DFT results

crystal & case & functional & CBM effective mass [m_0] \\
\hline
Hf$_{3}$ZrSe$_{5}$S$_{3}$ & nanosheet & GLLB-SC & 0.39 \\